Calculated properties

Compound & Space group & System & Method & Result \\
\hline
Fe7GaAl4(110) & P4/mmm & slab: large & RPBE & DFT-RPBE adsorption energy E_ads of H -0.55 eV; DFT-RPBE CH3 adsorption energy 0.72 eV; RPBE ΔΔE_ads (H − CH3) -1.26 eV \\
Er4Sb3Se(01-18) & R-3m & - & RPBE & DFT-RPBE adsorption energy E_ads of H 0.05 eV \\
ScWSi(101) & Pnma & - & RPBE & DFT-RPBE adsorption energy E_ads of H -1.06 eV; DFT-RPBE adsorption energy E_ads of Cl -2.53 eV; RPBE adsorption energy difference E_ads(H) − E_ads(Cl) 1.47 eV \\
La4Zn3Bi8(101) & I-42m & - & RPBE & DFT-RPBE adsorption energy E_ads of H -0.11 eV \\